Calculated properties

HSE06 on r2SCAN geometries predicts that an O atom (bonded to 2 Ga and 1 Zn; 3.38 Å from the defect) at an O vacancy holding one H (charge +1; as H on metal; the missing O was bonded to 3 In; nearest metals In at 2.0 Å, In at 2.2 Å, In at 2.3 Å, Ga at 3.2 Å and Zn at 3.6 Å) in a-InGaZnO4 at a low density of 4.75 g/cm³ (remark: such values missed their lab check; a learned potential made the glass) has a ¹⁷O quadrupolar coupling constant C_Q of 5.85 MHz.